According to DFT (LDA), the (100) BiO2TeY surface [No. 107] (thickness t = 3.9 Å) has a mean NN distance of 2.288 Å, a slab thickness between the outermost nuclei of 3.778 Å and a shortest nearest-neighbor distance of 2.060 Å.
According to r2SCAN+rVV10, a two-dimensional (2D) nanosheet of OSn [No. 31] (number of layers: 2) has a mean NN distance of 2.115 Å and an average spacing between adjacent layers of 5.793 Å.
At the DFT (LDA) level, the (10-10) GaInO3 II surface (thickness t = 8.6 Å) shows a mean NN distance of 1.947 Å, a slab thickness between the outermost nuclei of 7.725 Å and a shortest nearest-neighbor distance of 1.811 Å.
At the DFT-PBEsol level, the (010) orthorhombic PdS2 surface [No. 61] (thickness t = 8.4 Å) shows a mean NN distance of 2.150 Å, a slab thickness between the outermost nuclei of 7.130 Å and a shortest nearest-neighbor distance of 2.047 Å.
According to DFT-PBEsol, the (010) surface of RuRhCoAl3 [Amm2] (4.1 Å film) has a mean NN distance of 2.499 Å, a slab thickness between the outermost nuclei of 2.360 Å and a shortest nearest-neighbor distance of 2.466 Å.
According to DFT-PBEsol, the (100) AsNbPTa surface [No. 44] (thickness t = 5.0 Å) has a mean NN distance of 2.475 Å, a slab thickness between the outermost nuclei of 3.694 Å and a shortest nearest-neighbor distance of 2.363 Å.
According to DFT-PBEsol, the (110) EuO surface [No. 225] (thickness t = 5.3 Å) has a mean NN distance of 2.411 Å, a slab thickness between the outermost nuclei of 3.525 Å and a shortest nearest-neighbor distance of 2.336 Å.
At the DFT (r2SCAN) level, the (110) surface of TiGeSi [F222] (6.3 Å film) shows a mean NN distance of 2.457 Å, a slab thickness between the outermost nuclei of 5.958 Å and a shortest nearest-neighbor distance of 2.406 Å.
According to DFT-PBE, the (010) ordered Zr0.5Ti0.5Si2 surface [No. 38] (thickness t = 5.4 Å) has a mean NN distance of 2.519 Å, a slab thickness between the outermost nuclei of 3.899 Å and a shortest nearest-neighbor distance of 2.370 Å.
According to PBE+D3(BJ), a two-dimensional (2D) nanosheet of STaTe [No. 160] (number of layers: 3) has a mean NN distance of 2.577 Å, a distance between the outermost atomic planes of 16.18 Å and an average spacing between adjacent layers of 6.399 Å.
According to DFT-PBEsol, the (10-10) Mn2Sc Laves phase surface (thickness t = 8.4 Å) (remark: doubtful) has a mean NN distance of 2.415 Å, a slab thickness between the outermost nuclei of 7.182 Å and a shortest nearest-neighbor distance of 2.149 Å.
According to rev-vdW-DF2, a two-dimensional (2D) nanosheet of CuO2Sn [No. 8] (number of layers: 2) has a mean NN distance of 1.965 Å, a distance between the outermost atomic planes of 16.01 Å and an average spacing between adjacent layers of 9.598 Å.